Calculated properties

When LaCuZn [P63/mmc] (no spin) is calculated with DFT (r2SCAN), the cell volume per atom is 21.5 A^3/atom.
We ran DFT-PBE on Fe7Co5Ga4 [P-43m] and found that its formation enthalpy is -0.16 eV per atom.
When V3Cr2B12 [R-3m] is calculated with DFT (r2SCAN), the formation enthalpy is -0.54 eV per atom.
When AlSeCl [Pnnm] is calculated with G0W0 with the Bethe-Salpeter equation (from r2SCAN), the calculated optical energy gap from BSE on top of G0W0 is 5.29 eV, the G0W0-BSE energy of the first direct exciton is 5.36 eV and the calculated electron–hole binding energy counted in the optical gap E_opt is 0.52 eV.